Simulation summary

Task: estimate the HSE result for the Au₂Ni₄Si₇ (0 0 1) surface [C2/m] (22.4 Å film).
Answer: work function Φ 4.97 eV

Q: What does GW (G0W0 from r2SCAN) give for Vac_S× (site 4 of 5) in Cd₇HgS₇Se [Cm] (32-atom cell)?
A: The calculated maximum gap around the Fermi energy is 2.003 eV and the calculated electronic gap between occupied and empty levels is 2.003 eV.

Task: estimate the optB88-vdW result for Vac_C× (next to 6 W) in AlCNbW [P3̄m1] (32-atom cell, from the pure elements) (remark: doubtful: it includes the strain energy of another functional's geometry).
Answer: defect formation enthalpy ΔH_f -0.34 eV

Q: What does rev-vdW-DF2 give for Vac_As× (site 2 of 3) in As₄La₂Pt₃Ru [P4̄m2] (30-atom cell)?
A: The electronic density of states near the Fermi level (within about 0.4 eV) is 0.606 states/eV per atom.

Q: What does PET-MAD-S 1.6 (machine-learned potential) give for Mg_Au× in AgAuBaMg [R3m] (32-atom cell, from the pure elements)?
A: The defect formation enthalpy ΔH_f is 1.47 eV.

Task: estimate the GLLB-SC result for BClN₂Zr [I4̄m2].
Answer: electron effective mass m* 1.37 m_e

Q: What does PET-OMAD-S (machine-learned potential) give for CsI₃Zn [C2/m]?
A: The mean atomic volume is 42.4 Å3/atom.

Task: estimate the HSE result for Mg_Al× in AlMgNY₂ [P4/mmm] (40-atom cell).
Answer: electronic density of states near the Fermi level (within about 0.4 eV) 0.178 states/eV per atom

Q: What does HSE give for a neutral Cd vacancy (site 1 of 2) in Cd2Zn5S7 [R3m] (42-atom cell, from the pure elements) (remark: doubtful: it includes the strain energy of another functional's geometry)?
A: The defect formation enthalpy ΔH_f is 4.62 eV.

Q: What does BEEF-vdW give for the (110) surface of CrRuIrGa [F-43m] (10.5 Å film) (remark: not the ground state)?
A: The work function Φ is 4.88 eV.

Task: estimate the HSE result for the AgHfZr₂ (1 1 0) surface [P4/mmm] (6.7 Å film).
Answer: calculated E_g 0.00 eV

Task: estimate the r²SCAN result for a (010) slab of RuSeSn (about 9 Å thick (on the ordered crystal's own axes), with S for the outermost Se).
Answer: electronic density of states near the Fermi level (within about 0.2 eV) 0.569 states/eV per atom